formula & case & theory & remark & result \\
\hline
SiO2 (amorphous, OH coverage 4.1 nm⁻²) & reaction O-H* + O-B(OEt)2* → (O)2B(OEt)* + EtOH (later ligand exchange; following O-H* + B(OEt)3 → O-B(OEt)2* + EtOH; the grafted B is bonded to one O of the surface), 1.45 nm² cell & HSE06-D3(BJ)//r2SCAN+rVV10 & one patch of a glass that a learned potential made & energy of the slab's lowest unoccupied state relative to the vacuum level after reaction and removal of any gas-phase product -1.47 eV \\
GaP(110), otherwise clean & reaction AsH3(g) + CH3* → AsH2* + CH4(g) (exchange with a surface group; the molecule's H atom bonds to the surface group's C atom, and the rest of the molecule stays on the surface) at a surface Ga atom, a neighbouring P bears H, 1.25 nm² cell & r2SCAN+rVV10 & its k-points omit Γ, so the gap may be too wide & energy of the slab's lowest unoccupied state relative to the vacuum level after reaction and removal of any gas-phase product -3.87 eV \\
Si(100)-(2×1), with one H on each dimer atom & reaction Si-H* + Ta(NMe2)5 → Si-NMe2* + TaH(NMe2)4 (ligand's swap with surface hydrogen), 1.18 nm² cell & r2SCAN+rVV10 & its k-points omit Γ, so the gap may be too wide & energy of the slab's lowest unoccupied state relative to the vacuum level after reaction and removal of any gas-phase product -3.29 eV \\
β-Ga2O3(010) fluorinated to 2.9 terminal F and 8.7 bridging F per nm² & etch step *GaF2 + *O + HF(g) + H2O(g) → *GaF2-F + *O-H + H2O(g) (HF splitting its H-F bond over GaF2 and O, with H2O as the proton's relay), at a site with one Ga that starts bonded to F at 1.75, F at 1.99, O at 1.87, O at 1.87 and O at 2.05 Å, 1.37 nm² cell & HSE06-D3(BJ)//r2SCAN+rVV10 & the surface is metastable, as it has a lower form & slab LUMO energy vs. vacuum after reaction, with any gas-phase product removed -5.43 eV \\